Simulation summary

Compound & Case & Method & Remark & Result \\
\hline
non-crystalline Al2O3 with 7.2 surface OH groups per square nanometer & reaction O-H* + MoO2Cl2 → O-MoO2Cl* + HCl at a full inhibitor layer of 1,2-ethanedithiol (bound by ethanedithiol + OH* → C2H5S2* + H2O; 2.7 per nm²), less one molecule per cell,, A = 1.11 nm² per cell & rev-vdW-DF2//r2SCAN+rVV10 & not checked against measurements; one patch of a glass that a learned potential made; the slab has a lower form & apparent barrier (transition state vs. separated reactants) -0.29 eV; activation barrier from the adsorbed state 1.02 eV; reaction energy to the adsorbed products, relative to the separated reactants -0.88 eV; E(separated products) − E(separated reactants) -0.31 eV \\
Si at the Σ3 (112)[1-10] symmetric tilt grain boundary in fcc Rh & substituting for Rh 0.5 Å from the boundary plane, one solute atom per 0.71 nm² & DFT-r2SCAN & this method missed its lab check & solute binding energy relative to a substitutional site in bulk Rh, negative if bound -0.23 eV \\